We ran r2SCAN+rVV10 on Te substituting for Se (site 3 of 3) in Nb2W2S5Se3 (P1) (1 in 6) and found that its substitution energy is 0.83 eV.